formula, space group, functional, remark, formation energy referenced to the F-43m phases of HfNiSn and ZrNiSn [meV per atom]
tetragonal HfZrNi2Sn2, #115, TPSS, doubtful: it includes the strain energy of another functional's geometry, 0.309